Simulation summary

According to LAK on r²SCAN geometries, a Zn atom (bonded to 4 O at 1.94 to 2.04 Å) in a-InGaZnO4 (low density, 4.75 g/cc) (no defects, quench #7) (remark: such values missed their lab check; a learned potential made the glass) has a ⁶⁷Zn quadrupole coupling constant (C_Q) of 16.2 MHz.